## Cd1 Hg3 Se6 Zn2 (space group Cm)
r²SCAN results
ρ_calc: 6.745 g/cc
mean distance to the closest neighbouring atom: 2.556 angstrom
unit cell dimension a: 22.17 angstrom
lattice parameter b: 4.235 angstrom
unit-cell parameter c: 7.323 angstrom
β (conventional cell): 109.2 deg

## Cl1 H1 Na2 O1 (space group P2₁/m)
HSE results
calculated band gap: 5.66 eV

## Al1 Co4 Ga2 Ge1 (space group Pmmm)
GGA-PBEsol results
DOS near EF (about ±0.4 eV): 0.565 states/eV per atom
degree of spin polarisation around EF: 21.84 %
Hill-averaged shear modulus GH: 79.36 GPa
Hill Young's modulus EH: 209.7 GPa
maximum phonon frequency at Γ (simulation cell): 355.2 cm⁻¹
max. atomic spin moment ms: 0.441 μB

## K2 Li2 Se4 Sn1 (space group C2/m)
r²SCAN results
E_f: -1.13 eV/atom

## Hg4 Se1 Te5 Zn2 (space group Cm)
HISS results
cell volume per atom: 31.5 Å3/atom

## P2 Pd1 Rb2 (space group Cmcm)
MACE-MPA-0 (machine-learned potential) results
E_f: -0.53 eV/atom

## Ir1 O4 W1 (space group Cmmm)
r²SCAN results
E_f: -1.53 eV/atom

## potassium orthovanadate (K₃VO₄) (space group I4̄2m), +1% biaxial strain in the (001) plane
r²SCAN results
remark: without LO-TO splitting
maximum zone-center phonon frequency (no LO-TO splitting): 828 cm⁻¹

## Hf2 Ru3 Zr1 (space group P4/mmm)
r²SCAN results
cell volume per atom: 17.0 Å3/atom

## Ca2 Ir1 Pt3 (space group R3̄m)
AM05 results
cell volume per atom: 18.0 Å3/atom

## Cu1 Mg1 Pt1 Ti1 (space group I4̄m2), on the lattice of MgTiIrPt
r²SCAN results
product of resistivity and electron mean free path in the ab plane: 11.66 10⁻¹⁶ Ω m²
ρλ along the c-axis: 16.36 10⁻¹⁶ Ω m²

## rutile GeO2 (space group P42/mnm), +1.6% uniaxial strain along [001]
revPBE0 results
calculated smallest direct gap: 4.289 eV
measured: unstrained GeO2 (rutile, P42/mnm): band gap = 4.68 eV